When Sr6Ca2Mn5Fe3O24 (No. 3) is calculated with HSE, the theoretical gap of one spin is 2.08 eV.
We ran r²SCAN+U on Cu2ZnF6 (No. 58) and found that its energy above hull is 40 meV/atom and its density is 4.74 g/cm³.
We ran r²SCAN+U on YCrSnO6 (No. 9) and found that its bulk modulus is 150 GPa.
When TaFe2Ni (No. 123) is calculated with r²SCAN, the states at Fermi level with spin-orbit coupling is 0.49 per eV per atom and the cohesive energy with spin-orbit coupling is 5.36 eV/atom.